## delta-molybdenum mononitride (P6₃mc)
rev-vdW-DF2 results
theoretical bandgap energy: 0.00 eV
experiment: band gap = 0 eV (hexagonal, ordered, a metal, no gap)

## K4Fe2O5 (P21/c)
DFT-r2SCAN results
maximum atom-resolved spin moment: 3.840 μ_B

## GePdPt (Pm), (010) plane strained biaxially by +1.6%
DFT-PBE results
distance from platinum to the furthest atom in its first coordination sphere: 2.970 Å
lattice strain Δd/d0 of the (010) planes: -2.825 %

## BP₂Sb (R3m)
PET-OMat-S (machine-learned potential) results
elastic tensor component C11: 148.1 GPa
elastic tensor component C12: 23.64 GPa
elastic tensor component C13: -5.19 GPa
elastic tensor component C33: 37.22 GPa
elastic tensor component C44: -6.62 GPa

## Ag₇AuInSn (Pm)
SevenNet-0 (machine-learned potential) results
Hill-averaged shear modulus GH: 10.41 GPa
Hill-averaged Young's modulus: 29.80 GPa
ν_VRH: 0.431
vL (polycrystal): 2.925 km/s
aggregate shear-wave velocity VS: 1.015 km/s
θD from elastic constants: 127.7 K

## Sc2AlN3 (Immm), -1.5% biaxial strain in the (001) plane
CHGNet 0.3.0+D3(BJ) (machine-learned potential) results
ΔE vs. the undeformed cell: 4.948 meV atom⁻¹
mean in-plane stress (negative in compression): -5.538 GPa

## AlIn2GaAs2Sb2 (Pmm2)
PET-MAD-S 1.6 (machine-learned potential) results
heat of formation: -0.31 eV atom⁻¹

## GeHfO₈Zr₂ (I4̄)
DFT-PBE results
heat of formation: -3.02 eV atom⁻¹

## cesium (Cs) (Im3̄m)
revPBE results
N(E) within ~0.2 eV of EF: 1.280 states/eV per atom
mean magnitude of the group velocity on the Fermi surface: 5.683 10⁵ m/s

## Ru3Ir (Pmm2)
AM05 results
N(E) within ~0.2 eV of EF: 0.789 states/eV per atom
mean magnitude of the group velocity on the Fermi surface: 5.923 10⁵ m/s

## MoW (Cmmm), (010) plane strained biaxially by +4.5%, remaining dimensions unchanged
CHGNet 0.3.0 (machine-learned potential) results
remark: without LO-TO splitting
highest phonon wavenumber at q = 0 (without LO–TO splitting): 81 cm^-1

## AgAl₂Ni (R3m)
DFT-r2SCAN results
mean magnitude of the group velocity on the Fermi surface: 5.963 10⁵ m/s